Simulation summary

rSCAN gives TaFeP (Pnma) (remark: doubtful: it includes the strain energy of another functional's geometry) a formation energy of -0.8 eV per atom. DFT (r2SCAN) gives In3Bi3Te5Se (Cm, no. 8) a formation energy of -0.3 eV per atom. DFT (r2SCAN) predicts that Cu4Zn2SnGeSe8 (Amm2) has a formation energy of -0.5 eV per atom. GAM predicts that TlNi3O6 (C2/m, no. 12) (remark: doubtful: it includes the strain energy of another functional's geometry) has a formation energy of -0.4 eV per atom. DFT (r2SCAN) predicts that Ta2BSe2 (R-3m, no. 166) (remark: doubtful: it includes the strain energy of another functional's geometry) has a formation energy of -0.9 eV per atom. hybrid DFT (HSE06) predicts that RbK2TeH (P4/mmm, no. 123) has a formation energy of -0.8 eV per atom. DFT (r2SCAN) predicts that FeCo5Al4 (P4/mmm) has a formation energy of -0.5 eV per atom. hybrid DFT (HSE06) predicts that Ti2CAs (P63/mmc, no. 194) has a formation energy of -1.0 eV per atom. r2SCAN+SOC gives SrAc2S2H4 (I4/mmm, no. 139) a formation energy of -1.4 eV per atom. hybrid DFT (HSE06) gives Ta2VFe (Fm-3m, no. 225) (remark: doubtful: it includes the strain energy of another functional's geometry) a formation energy of 0.2 eV per atom. r2SCAN+SOC predicts that La3NPBi (P21/m, no. 11) (remark: doubtful: it includes the strain energy of another functional's geometry) has a formation energy of -1.5 eV per atom. BEEF-vdW gives ZrTi2Nb3Ni9 (P1, no. 1) (remark: doubtful: it includes the strain energy of another functional's geometry) a formation energy of -0.2 eV per atom.